Calculated properties

| Crystal | Space group | Case | Method | Result |
|---|---|---|---|---|
| rhombohedral SnSb2Te4 | R-3m | ultrathin sheet, 2 layers | optB88-vdW | electron affinity 4.5 eV |
| trigonal TlGaSSe | P3m1 | ultrathin sheet, 2 layers | DFT (LDA) | cleavage energy 0.2 J/m² |